Compound & Symmetry & Theory & Bulk elastic modulus [GPa] \\
\hline
FeMn5 & #187 & PET-OMat-S (machine-learned potential) & 148 \\